## BaNa2Si4 (space group Ima2)
DFT-r2SCAN results
mean Na Bader volume: 10.9 Å3
mean Ba Bader volume: 28.9 Å3
mean Si Bader volume: 33.4 Å3

## Ag2RhSr6 (space group P21/c)
DFT-r2SCAN results
elastic constant C46: -0.3 GPa

## AuY (space group Cmcm)
DFT-r2SCAN results
elastic constant C11: 110 GPa
elastic constant C12: 66.4 GPa
elastic constant C13: 69.5 GPa
elastic constant C22: 140 GPa
elastic constant C23: 83.1 GPa
elastic constant C33: 128 GPa

## Ni7As2Te (space group I4/mmm)
DFT-r2SCAN results
mass per unit volume: 8.76 g/cm³

## Cs2AgCrI6 (space group Fm-3m)
r2SCAN+U+rVV10 results
size of the spin moment per chromium atom with spin-orbit interaction included: 3.36 μB

## BiPdBa (space group P63/mmc)
r2SCAN+rVV10 results
modulus of elasticity in shear: 17.8 GPa
modulus of elasticity: 47.9 GPa
Poisson coefficient: 0.34
mass per unit volume: 8.03 g/cm³
hydrostatic bulk modulus: 48.0 GPa
A^U: 0.90

## RhRuMgSb (space group F-43m)
DFT-r2SCAN results
cell volume per atom: 15 Å3/atom

## Sr3Ga2Al4 (space group C2/m)
DFT-r2SCAN results
mean Sr Bader volume: 20.5 Å3
mean Ga Bader volume: 32.8 Å3
mean Al Bader volume: 25.9 Å3

## Rh4La3SrO12 (space group Pm)
DFT-r2SCAN results
modulus of elasticity in shear: 58.9 GPa
modulus of elasticity: 160 GPa
Poisson coefficient: 0.36
mass per unit volume: 7.40 g/cm³
hydrostatic bulk modulus: 187 GPa
A^U: 0.73

## AuCsSe4 (space group Cmcm)
r2SCAN+rVV10 results
cell volume per atom: 34 Å3/atom

## Hg2RbF8 (space group C2/m)
DFT-HSE06 results
calculated Eg (one spin channel): 3.27 eV

## MgMnVS4 (space group Imm2)
DFT-r2SCAN results
total magnetic moment per atom: 0.9 Bohr magnetons per atom

## RuPuRbO6 (space group Imma)
DFT-r2SCAN results
E_above_hull: 63 meV/atom
E_coh: 4.98 eV per atom
mass per unit volume: 6.04 g/cm³
formation enthalpy with spin-orbit coupling: -1.999 eV per atom

## NdCsP4O12 (space group P21)
DFT-r2SCAN results
elastic constant C11: 97.8 GPa
elastic constant C12: 35.5 GPa
elastic constant C13: 27.9 GPa
elastic constant C22: 90.6 GPa
elastic constant C23: 33.7 GPa
elastic constant C33: 78.0 GPa

## MgYCa2S4 (space group P2/m)
DFT-r2SCAN results
Ca 3d contribution to N(EF) in states per eV per Ca atom: 0.30
Y 4d contribution to N(EF) in states per eV per Y atom: 0.91
S 3p contribution to N(EF) in states per eV per S atom: 0.033

## CuNaK4O2S (space group P4/mmm)
r2SCAN+rVV10 results
density-of-states mass of conduction electrons: 0.69 m_0
effective density of states in the conduction band at room temperature: 1.4e+19 cm⁻³
spacing of the two lowest CBs: 1.57 eV
hole eff. mass: 5.5 m_0
density of states effective mass of holes: 11 m_0
valence-band effective DOS at room temperature: 9.5e+20 cm⁻³